| crystal | method | remark | static relative permittivity |
|---|---|---|---|
| non-crystalline SnO2-In2O3-SiO2-Ga2O3 (molar ratio 46.1:17.6:32.7:3.6) | r2SCAN | a learned potential made the glass | 10.7 |
| non-crystalline ZrO2-TiO2-Ta2O5 (molar ratio 87:9.3:3.6) | r2SCAN | a learned potential made the glass | 23.6 |
| amorphous La44Ta33Hf17Al6 oxide | r2SCAN | a learned potential made the glass | 20.5 |
| amorphous silicon boron lanthanum oxynitride (B/(Si+B+La) = 0.32, La/(Si+B+La) = 0.13, N/(N+O) = 0.28) | r2SCAN | a learned potential made the glass | 7.35 |
| non-crystalline S82As18 | r2SCAN | a learned potential made the glass | 6.10 |
| non-crystalline ZnO-In2O3-SnO2 (23.5 mol% In2O3 and 16 mol% SnO2, balance ZnO) | r2SCAN | a learned potential made the glass | 14.6 |
| amorphous Ge26Si26Se48 | r2SCAN | a learned potential made the glass | 11.5 |
| non-crystalline Ga2O3-GeO2 (molar ratio 90.5:9.5) | r2SCAN | a learned potential made the glass | 11.2 |
| non-crystalline TiO2-Nb2O5-SiO2-Al2O3 (molar ratio 49:18.7:21.9:10.3) | r2SCAN | a learned potential made the glass | 17.2 |
| non-crystalline ZrO2-SiO2-Ta2O5-Y2O3 (molar ratio 73.9:17.4:5.4:3.3) | r2SCAN | a learned potential made the glass | 18.5 |
| non-crystalline HfO2-La2O3-Ta2O5 (molar ratio 63:26:11) | r2SCAN | a learned potential made the glass | 23.9 |
| non-crystalline Se44As31Ge25 | r2SCAN | a learned potential made the glass | 12.1 |
| amorphous Ge23In6Se71 | r2SCAN | a learned potential made the glass | 9.38 |
| non-crystalline ZnO-In2O3-SnO2 (19.8 mol% SnO2 and 9.9 mol% In2O3, balance ZnO) | r2SCAN | a learned potential made the glass | 14.3 |
| non-crystalline In2O3-SnO2-WO3 (molar ratio 36.1:36.7:27.2) | r2SCAN | a learned potential made the glass | 15.6 |
| amorphous Si67La33 oxide | r2SCAN | a learned potential made the glass | 9.75 |
| non-crystalline HfO2-La2O3-SrO (molar ratio 70.2:19:10.7) | r2SCAN | a learned potential made the glass | 19.9 |
| amorphous Ge33Sb33Se34 | r2SCAN | a learned potential made the glass | 24.8 |
| non-crystalline TiO2-Ta2O5-ZrO2 (molar ratio 67.5:20.5:12) | r2SCAN | a learned potential made the glass | 25.3 |
| non-crystalline Al2O3-SiO2-ZrO2 (molar ratio 44.9:46.4:8.7) | r2SCAN | a learned potential made the glass | 7.04 |
| non-crystalline SiO2-P2O5-Al2O3 (molar ratio 78.8:13.9:7.3) | r2SCAN | a learned potential made the glass | 4.19 |
| non-crystalline ZrO2-La2O3-Al2O3-HfO2 (molar ratio 55.7:13.9:12.7:17.7) | r2SCAN | a learned potential made the glass | 19.2 |
| non-crystalline ZnO-Ga2O3-WO3-SnO2 (molar ratio 56.3:14.9:16.1:12.6) | r2SCAN | a learned potential made the glass | 14.8 |
| amorphous Hf74Ti26 oxide | r2SCAN | a learned potential made the glass | 21.8 |